Calculated properties

Within r2SCAN, triclinic ZrTiZn4Al10 (P-1) is found to have a mean distance from Zr to its 12 nearest neighbours of 2.857 Å.